| crystal | space group | case | functional | remark | result | observed |
|---|---|---|---|---|---|---|
| InAl$_2$NAs$_2$ | I$\bar{4}$m2 | under biaxial strain of -1% in the (001) plane | PBEsol | - | lowest optical phonon frequency at Γ (imaginary shown as negative) 52.15 1/cm | - |
| B1 strontium monoxide | - | under biaxial strain of +1.5% in the (001) plane | GW (G0W0@PBE) | - | calculated bandgap energy 4.83 eV | unstrained SrO (Fm-3m): band gap = 5.8 eV |
| half-Heusler ZrCoAs | - | - | LDA | - | directionally averaged hole effective mass (harmonic mean) 1.183 m0; polycrystalline shear modulus in the Voigt-Reuss-Hill approximation 93.05 GPa; E$_{Hill}$ 237.7 GPa; elastic stiffness coefficient c$_{11}$ 317.0 GPa; elastic stiffness coefficient c$_{12}$ 108.0 GPa | - |
| B1 caesium bromide | - | - | PBEsol | doubtful | directionally averaged hole effective mass (harmonic mean) 1.380 m0 | - |